Computed values

cubic Sc2O3 [Ia-3], B on O's site / DD-RSH-CAM (remark: this charge state isn't settled) / shortest B–Sc bond length, q = -3 2.12 Å / displacement of B from the lattice site in charge state -3 0.33 Å